Simulation summary

H loss from CH3CHCH* to give CH2CHCH* and H* on the Si-terminated (10-11) facet of hexagonal-phase MoSi2 by optB88-vdW//rev-vdW-DF2 (remark: the same calculation in rev-vdW-DF2 missed its lab check) => E_TS − E_IS, with the adsorbed reactant as initial state 1.20 eV
amorphous InGaZnO4, 14 non-hydroxyl O atoms (those within 4 Å of the defect) at interstitial H (charge +1; as a hydroxyl; nearest metals In at 2.5 Å, In at 2.7 Å, Ga at 2.7 Å, Ga at 2.9 Å and In at 3.1 Å) by r2SCAN (remark: not checked against measurements; a learned potential made the glass; without the cell's charged background, about 0.2 eV higher per unit of positive charge) => mean initial-state chemical shift in O 1s binding energy with respect to the same sites in the defect-free host 0.06 eV
titanium-doped HfO2 in the polar Pca2_1 phase, Ti on 6.25% of cation sites, biaxially strained (-1%) (001) film, one Hf30Ti2O64 special quasi-random supercell, monodomain state, direction 1 the long axis and direction 3 the polar axis, with P measured from fluorite by r2SCAN (remark: not checked against measurements) => stiffness matrix element C11 407 GPa, stiffness matrix element C22 417 GPa, stiffness matrix element C33 419 GPa, stiffness matrix element C23 138 GPa, stiffness matrix element C13 114 GPa, stiffness matrix element C12 160 GPa
gaseous Ga(O2CH), name: (formato)gallium by ωB97X-D3(BJ) => ZPE 0.622 eV, min. harmonic vib. freq. 136 cm⁻¹, maximum harmonic wavenumber ν̃_max 3054 cm⁻¹